First-principles data

## Cs2KScV2O8 (#156)
CHGNet 0.3.0 (machine-learned potential) results
volume: 18.0 Å³/atom